DFT results

PBEsol predicts that 6-atom Mo nucleus on a Rh(111) substrate (lowest heaped or upright form) has a shortest Mo-Mo distance within the cluster of 2.28 Å, a shortest distance to a surface Rh atom of 2.42 Å, a net Bader charge on the cluster of 1.96 e, a net Hirshfeld spin moment on the cluster of 0.0 μB and an adhesion energy against the free cluster frozen in this shape (positive if bound) of 17.20 eV.
r²SCAN+rVV10 predicts that the Mo_4 cluster on a 1T-PtSe2 monolayer (lowest flat-lying form) (remark: the flat form isn't level) has a shortest Mo-Mo distance within the cluster of 2.15 Å, a shortest distance to a surface Se atom of 2.53 Å, a net Bader charge on the cluster of 1.37 e, a net Hirshfeld spin moment on the cluster of 0.2 μB and an adhesion energy against the free cluster frozen in this shape (positive if bound) of 4.65 eV.